Simulation summary

crystal  space group  case  functional  result
AlB2-type HfB2  P6/mmm  +3% shear strain between [1-100] and [11-20]  PBEsol+SOC  density of states within about 0.2 eV of the Fermi level 0.098 states/eV per atom
hexagonal YGa2  P6/mmm  +3.6% (0001) biaxial strain  AM05  density of states within about 0.2 eV of the Fermi level 0.414 states/eV per atom; mean Fermi velocity 6.563 10⁵ m/s; mean in-plane stress, positive in tension 2.043 GPa